- BN (space group F-43m), interstitial H, charge -1: DFT-HSE06 minimum principal value of the onsite force-constant tensor Φ_ii of the hydrogen atom 13.7 eV/Å², intermediate principal on-site spring constant k_mid of hydrogen 13.7 eV/Å², maximum principal value of the onsite force-constant tensor Φ_ii of the hydrogen atom 25.7 eV/Å²